Calculated properties

LDA predicts that tetragonal NbGeO4 [I-4m2] has a density of states N(E) averaged over approximately EF ± 0.2 eV of 0.384 states/eV per atom.
PBE+rVV10L predicts that orthorhombic PbGe7 [Pmm2] has a density of states N(E) averaged over approximately EF ± 0.2 eV of 0.095 states/eV per atom.
GGA-PBE gives CoNi2Si6 [Immm] a density of states N(E) averaged over approximately EF ± 0.2 eV of 0.161 states/eV per atom.
GGA-PBEsol predicts that Sc [R-3m] has a density of states N(E) averaged over approximately EF ± 0.2 eV of 1.847 states/eV per atom, a mean magnitude of the group velocity on the Fermi surface of 2.079 10⁵ m/s and an energy with respect to the hexagonal close-packed structure of 12.06 meV/atom.